- α-cristobalite SiO2(101) with a single-silanol density of 4.9 nm⁻², band of the Si-O stretch of OH bonded to Si (one mode per cell) at the reacting site after the step O-Hf(C5H5)(NMe2)(OH)* + H2O → O-Hf(C5H5)(OH)2* + HNMe2 (earlier: HfCp(NMe2)3 binds at O-H and loses NMe2 as HNMe2, then H2O replaces the grafted group's NMe2 with OH, releasing HNMe2), A_cell = 1.6 nm²: DFT (PBEsol) (remark: not checked against measurements; the product may have lower forms) I_IR per cell (E ⊥ surface) 43 km/mol